First-principles data

(100) Mg3H2Cl4 surface in I4/mmm, 7.3 Å film
functional: GGA-PBEsol
surface formation energy: 0.14 J/m^2

BaHg in Pm-3m, (110) surface, 17.3 Å film
functional: r²SCAN
remark: doubtful: it includes the strain energy of another functional's geometry
surface formation energy: 0.48 J/m^2